* MgCa3F8 in Pm-3m: PET-MAD-S 1.6 (machine-learned potential) (remark: doubtful: the cell and its end members may not have kept one structure) energy of mixing from CaF2 and MgF2 in the Fm-3m structure 30.78 meV/atom
* Mg3CaF8 in Pm-3m: PBE (remark: doubtful: it includes the strain energy of another functional's geometry) energy of mixing from CaF2 and MgF2 in the Fm-3m structure 35.54 meV/atom
* MgCaF4 in P4/mmm: MACE-MPA-0 (machine-learned potential) (remark: doubtful: the cell and its end members may not have kept one structure) energy of mixing from CaF2 and MgF2 in the Fm-3m structure 49.70 meV/atom